DFT results

Pca2_1 ZrO2 (101) slab in vacuum (8 cation layers), c-axis polarization, NH-for-O substitution on both sides of the slab (1 per side, cell area 37 Å²) / PBEsol on r²SCAN+rVV10 geometries (remark: not checked against measurements; includes the effect of the field from its faces' net charge; the bare film is only metastable; it may have no barrier to the lower form; only metastable) / formation energy per NH replacing one O of the pristine slab, using NH3 and producing H2O (negative if favorable): 0.829 eV